r2SCAN+rVV10 predicts that the etch reaction SnF4(s) + 4 HI(g) → SnI4(g) + 4 HF(g) of SnF4 (bulk) in I4/mmm has an overall reaction energy per removed atom of -0.40 eV.
DD-r2SCAN predicts that As on Si's site next to Sn on Si's site in alpha-quartz SiO2 in P3221 (in its lowest form at each charge) (remark: not checked against measurements) has a relaxation volume in charge state +1 with the Fermi level at the valence band maximum of 6.8 Å³, a V_rel (q = +1, E_F = CBM) of 27.4 Å³, a sensitivity of the defect formation energy to biaxial tensile strain in the (001) plane, charge state +1, electron chemical potential at the VBM of -20 meV/%, a rate of change of the formation energy with uniaxial-stress tensile strain along [100], q = +1, Fermi energy at the valence band edge, lowest value over orientations of -38 meV/% and a formation energy change per unit tensile strain under [100] uniaxial stress, highest value over orientations, q = +1, E_F at the valence band maximum of 39 meV/%.
HSE06 predicts that a Ge dangling bond (backed by two Si and one Ge) with N in place of the Ge near the interface of SiO2 on relaxed Si0.5Ge0.5(001) (0.5 Å into the Si0.5Ge0.5 from interface 2) (remark: one site in one model; not checked against measurements) has a passivation reaction energy (negative if exothermic) exchanging atoms with N2 molecules and Ge (Fermi level at mid-gap of Si0.5Ge0.5) of -0.58 eV.
r2SCAN predicts that an added Ir atom in a-ZrO2 (mean over cells' lowest sites) (remark: not checked against measurements; a learned potential made the glass) has a trap level E_t − E_v (3+/+) of 2.02 eV and a trap level E_t − E_v (+/−) of 2.71 eV.
RPBE//r2SCAN+rVV10 gives the ligand transfer F* + SiCl2(CH3)2 → Cl* + SiFCl(CH3)2, which hands Cl to a top Al atom (originally bonded to 2 O and 2 F) on amorphous Al2O3 with 7.2 F/nm² (1.11 nm² cell) (remark: not checked against measurements; one patch of a glass that a learned potential made; the surface is metastable, as it has a lower form) an energy of the most stable bound configuration located relative to reactants at infinite separation of -0.42 eV and a reaction energy from the most stable bound state found to the separated products of 0.30 eV.
DD-r2SCAN predicts that a nearest-neighbor H_i–Mo_In pair in bixbyite indium sesquioxide (on the In site with 6 O neighbours at a mean 2.19 Å, net spin 1 μB at charge +3 and 2 μB at charge +2) (remark: a lower electronic state was found; the pair isn't bound at some charges; the host also self-traps holes; such values missed their lab check) has a spectral width of the emission at T = 0 K (h⁺ capture, initial q = +2) of 0.50 eV.
HSE06 predicts that a nearest-neighbor Si_C–As_Si pair in 4H-silicon carbide in P63mc, no. 186 (4H polytype, charge 0, spin 1/2, on the hexagonal site of C and the quasi-cubic site of Si, about Cs symmetry, nucleus: Si with 3 Si at 2.16 to 2.18 Å and 1 As at 2.21 Å, part of the defect, 2.21 Å from the atom with the most spin) (remark: this charge is never the stable one) has a local spin population from Voronoi analysis of 0.000 electrons, a PAW-sphere s spin population of the atom of 0.003 electrons and a site-projected net spin of p character (PAW sphere) of -0.001 electrons.
HSE06 on r2SCAN geometries gives an extra Li atom in amorphous HfSiO4 (Fermi level at mid-gap) (remark: not checked against measurements; a learned potential made the glass) a stable charge state q of 1 e.
RPBE//rev-vdW-DF2 predicts that an adlayer of CuCp on Al/Cu-terminated θ-CuAl2(101) (1.41 nm² cell) (remark: not checked against measurements) has a ΔE_f per adsorbate at 0.7 nm^-2 vs. Cu(s), CH4(g), H2(g), mean of 6.44 eV, a ΔE_f per adsorbate at 1.4 nm^-2 vs. Cu(s), CH4(g), H2(g), mean of 6.55 eV, a ΔE_f per adsorbate at 3.6 nm^-2 vs. Cu(s), CH4(g), H2(g), mean of 6.95 eV and a ΔE_f per adsorbate at 4.3 nm^-2 vs. Cu(s), CH4(g), H2(g), mean of 7.17 eV.
r2SCAN gives Bi dissolved in Mo2C (dimolybdenum carbide) in Pbcn, no. 60 (rich limits set by the pure elements or spontaneous vacancies, ignoring other compounds) (remark: this method missed its lab check; this route is in doubt) an activation energy for Mo-vacancy-mediated diffusion at equilibrium under Mo-rich conditions, referenced to the most stable site of 4.47 eV and an equilibrium activation energy Q for diffusion via Mo vacancies in the C-rich limit, measured from its lowest-energy site of 4.22 eV.
RPBE//rev-vdW-DF2 predicts that NH2 adsorbed on Rh(111) with an O precoverage of 11.9 nm⁻² (1.01 nm² cell) (remark: the same calculation in rev-vdW-DF2 missed its lab check on clean surfaces) has an energy of formation from NH3(g) and H2(g) of 0.76 eV and a change in adsorbate binding energy from the clean surface (positive = weakened, negative = strengthened) of 0.68 eV.
rev-vdW-DF2 gives the H adatom on CH3-precovered, Si-terminated NbSi2(10-12) (7.8 CH3 per nm²) (1.53 nm² cell) (remark: the surface itself rearranges; may include a further rebuilding of the surface) a minimum bond length from adsorbed-species hydrogen to surface silicon of 1.60 Å and a minimum bond length from adsorbed-species hydrogen to surface niobium of 1.97 Å.
LC-ωPBE-D3(BJ)/SMD//B3LYP-D4 predicts that the aqueous cleavage of the Y-O bond of Y(OH)F(H2O)-OY(OH)2(H2O) (a cluster model of Y2O3) by HF (3 further explicit waters, etchant at 1 mol/L, a path on which the metal first binds the new group) (remark: this method missed its lab check; the change with temperature is unreliable; the metal has fewer neighbors than in many solids, so may react far more easily than its film; the metal may hold too few waters; ωB97M-V's barriers on metals are below measured ones; forms with a further bridge, which can be much lower, were left out) has a log10(k_Eyring/s⁻¹) per bond at 80 °C with 1 mol/L etchant of 8.4.
r2SCAN+rVV10 gives a single B adatom on Nb(110) (remark: the adatom is metastable, as it's lower once it enters or rearranges the surface) an adatom–Nb bond length (shortest) at the most stable site of 2.13 Å, an adatom z coordinate at its ground-state site, with the clean surface's topmost atom at z = 0 of 0.43 Å, a Bader charge in the ground-state adsorption site of -1.34 e and an absolute Hirshfeld spin moment of the adatom at its most stable site of 0.00 μB.
RPBE on r2SCAN geometries predicts that Pd_Zr in Zr (zirconium) in P63/mmc, no. 194 (remark: not checked against measurements) has a heat of solution of Pd from bulk palladium of -0.60 eV.
r2SCAN+rVV10 predicts that Hf(NMe2)4 adsorbed on fluorinated anatase TiO2(101), with 5.2 terminal F and 5.2 bridging F per nm² (coverage 0.86 per nm², intact) (remark: not checked against measurements; the gap nearly closes, so it's sensitive to the cell and method; at best metastable, as a reacted form is lower in r2SCAN+rVV10) has an electronic adsorption energy ΔE_ads, exothermic negative of -1.95 eV.